Simulation summary

## bare TiN(100), surface Ti atom (bonded to 5 N, and to Br of the adsorbate; 0.1 Å above the adsorbate-free surface's top heavy atom; one of 2 alike) beside reacted Br2 (split into 2 × Br (on Ti)), coverage 0.86 per nm²
PBEsol ΔSCF on r2SCAN+rVV10 geometries results
remark: its lab check passed, but had no case like this; its calibration, in a metal, may not carry over; other products may be lower
Ti 2p3/2 binding energy (referenced to the Fermi level, calibrated to one measured line): 455.15 eV

## hydroxylated monoclinic HfO2(-111) surface (2.3 terminal OH/nm², 2.3 bridging OH/nm²), Ti atom (bonded to 4 F, and to 2 O of the surface) of intact adsorbed TiF4, at a coverage of 0.76/nm²
r2SCAN ΔSCF on r2SCAN+rVV10 geometries results
remark: its lab check passed, but had no case like this; its calibration, in a metal, may not carry over; less sure, as electrons probably drifted into a level that the hole pulls down; less sure for a transition metal in a compound
Ti 2p3/2 binding energy (referenced to the vacuum level of the adsorbate-free surface, calibrated to one measured line): 464.24 eV

## bare Rh(111) slab, Ti atom (in I3Ti; bonded to 3 I, and to 4 Rh of the surface) of reacted TiI4 (split into I3Ti (on Rh) and I (on Rh)), at a coverage of 1.01/nm²
r2SCAN ΔSCF on r2SCAN+rVV10 geometries results
remark: its lab check passed, but had no case like this; its calibration, in a metal, may not carry over; other products may be lower; less sure for a transition metal in a compound
Ti 2p3/2 binding energy (referenced to the Fermi level, calibrated to one measured line): 454.43 eV

## bare anatase-phase TiO2 (101) substrate, surface Ti atom (bonded to 5 O, and to O of the adsorbate; 0.7 Å below the adsorbate-free surface's top heavy atom; one of 3 alike) beside the adsorbed product of the step Ti(OiPr)4 → Ti(OiPr)3* + OiPr*, at a coverage of 0.86/nm²
PBEsol ΔSCF on r2SCAN+rVV10 geometries results
remark: its lab check passed, but had no case like this; its calibration, in a metal, may not carry over; the product may have lower forms; less sure for a transition metal in a compound
Ti 2p3/2 binding energy (referenced to the vacuum level of the adsorbate-free surface, calibrated to one measured line): 462.90 eV

## bare (001) surface of C54-TiSi2, surface Ti atom (bonded to 8 Si, and to N of the adsorbate; 0.1 Å above the adsorbate-free surface's top heavy atom; one of 2 alike) beside reacted TiCp(NMe2)3 (split into C6H18N3Ti (on Si and Ti) and C5H5 (on Ti)), at a coverage of 0.64/nm²
r2SCAN ΔSCF on r2SCAN+rVV10 geometries results
remark: its lab check passed, but had no case like this; the thin slab distorts; the surface is metastable, as it has a lower form; its calibration, in a metal, may not carry over; other products may be lower
Ti 2p3/2 binding energy (referenced to the Fermi level, calibrated to one measured line): 454.10 eV

## bare Pd(111), Ti atom (in Cl3Ti; bonded to 3 Cl, and to 3 Pd of the surface) of the adsorbed product of the step TiCl4 → TiCl3* + Cl*, coverage 0.95 per nm²
PBEsol ΔSCF on r2SCAN+rVV10 geometries results
remark: its lab check passed, but had no case like this; its calibration, in a metal, may not carry over; the product may have lower forms; less sure for a transition metal in a compound
Ti 2p3/2 binding energy (referenced to the Fermi level, calibrated to one measured line): 455.14 eV

## orthorhombic Hf0.5Zr0.5O2 capacitor with TiN(111) electrodes and an excess of 5.6 oxygen atoms per nm², Ti atom (bonded to 3 N at 2.00 to 2.18 Å, 3 O at 2.17 to 2.66 Å and 1 F at 2.41 Å; bonded to the added F; in the electrode's outer plane that the polarization points towards) at interstitial F (1.6 Å into the electrode from the electrode's outer plane that the polarization points towards) in a stack
PBEsol ΔSCF on r2SCAN geometries results
remark: atoms' shifts narrowly missed their lab check; one small model of the interface; the oxide has a head-to-head domain wall; includes a wider rearrangement of the stack; atoms move off their sites; the defect has rebonded away from its first site
Ti 2p3/2 BE (vs. EF, calibrated to one measured line): 455.55 eV
Ti 2p core-level shift relative to the mean binding energy inside the defect-free electrode: -0.04 eV
ΔE_init(Ti 2p) relative to the mean binding energy inside the electrode of the defect-free cell: 0.19 eV
screening contribution to the Ti 2p binding-energy shift, referenced to the average inside the electrode of the defect-free stack: -0.23 eV

## hydroxylated bixbyite Y2O3(111), with 3.1 bridging OH per nm², Ti atom (in Cl3Ti; bonded to 3 Cl, and to 2 O of the surface) of the adsorbed product of the step O-H* + TiCl4 → O-TiCl3* + HCl, coverage 0.52 per nm²
r2SCAN ΔSCF on r2SCAN+rVV10 geometries results
remark: its lab check passed, but had no case like this; its calibration, in a metal, may not carry over; the product may have lower forms; less sure, as electrons probably drifted into a level that the hole pulls down; less sure for a transition metal in a compound
Ti 2p3/2 binding energy (referenced to the vacuum level of the adsorbate-free surface, calibrated to one measured line): 460.82 eV

## clean NiSi(010) surface (indexed in Pnma with b as the shortest axis), Ti atom (bonded to 4 I, and to 3 Si and 4 Ni of the surface) of intact adsorbed TiI4, at a coverage of 0.89/nm²
RPBE ΔSCF on r2SCAN+rVV10 geometries results
remark: its lab check passed, but had no case like this; the thin slab distorts; the surface is metastable, as it has a lower form; partly dissociated, with a bond stretched by over 18%; its calibration, in a metal, may not carry over; at best metastable, as a reacted form is lower; less sure for a transition metal in a compound
Ti 2p3/2 binding energy (referenced to the Fermi level, calibrated to one measured line): 454.46 eV

## bare Ti(0001) slab, surface Ti atom (bonded to H and 9 Ti, and to C and Si of the adsorbate; 0.3 Å below the adsorbate-free surface's top heavy atom; one of 2 alike) beside reacted SiMe3Cl (split into C3H7Si (on Ti), 2 × H (on Ti) and Cl (on Ti)), at a coverage of 0.84/nm²
PBEsol ΔSCF on r2SCAN+rVV10 geometries results
remark: its lab check passed, but had no case like this; other products may be lower
Ti 2p3/2 binding energy (referenced to the Fermi level, calibrated to one measured line): 453.58 eV
XPS chemical shift of Ti 2p3/2 from the substrate component: -0.15 eV

## bare GaAs(110), Ti atom (in C6H18N3Ti; bonded to 3 N, and to As of the surface) of the adsorbed product of the step Ti(NMe2)4 → Ti(NMe2)3* + NMe2*, coverage 0.74 per nm²
r2SCAN ΔSCF on r2SCAN+rVV10 geometries results
remark: its lab check passed, but had no case like this; its calibration, in a metal, may not carry over; the product may have lower forms; less sure, as electrons probably drifted into a level that the hole pulls down; less sure for a transition metal in a compound
Ti 2p3/2 binding energy (referenced to the vacuum level of the adsorbate-free surface, calibrated to one measured line): 460.69 eV

## hydroxylated hexagonal La2O3(0001), with 10.0 OH per nm², Ti atom (in C4H12N2Ti; bonded to 2 N, and to 2 O of the surface) of the adsorbed product of the step O-H* + O-Ti(NMe2)3* → (O)2Ti(NMe2)2* + HNMe2 (earlier: Ti(NMe2)4 binds at O-H and loses NMe2 as HNMe2), coverage 0.83 per nm²
r2SCAN ΔSCF on r2SCAN+rVV10 geometries results
remark: its lab check passed, but had no case like this; one of several forms of this termination; the surface is metastable, as it has a lower form; its calibration, in a metal, may not carry over; the product may have lower forms; a little less sure, as it converged slowly; less sure for a transition metal in a compound
Ti 2p3/2 binding energy (referenced to the vacuum level of the adsorbate-free surface, calibrated to one measured line): 459.60 eV

## amorphous Al2O3 film on amorphous In3GaZn2O8, added Ti atom (bonded to 5 O at 1.74 to 2.08 Å; 2.3 Å into the amorphous In3GaZn2O8 from the interface) at Ti on In's site with added H (charge +2; 1.9 Å into the amorphous In3GaZn2O8 from the interface) in a stack
HSE06 ΔSCF results
remark: atoms' shifts narrowly missed their lab check; one small model of the interface
Ti 2p3/2 BE vs. amorphous In3GaZn2O8 VBM (calibrated to one measured line): 456.07 eV